Simulation summary

With r2SCAN, we obtain for Al₅Cu₄Ag(010) surface (space group Cm, no. 8) (film thickness 8.2 Å) (remark: doubtful: it includes the strain energy of another functional's geometry) a surface energy of 1.31 J/m².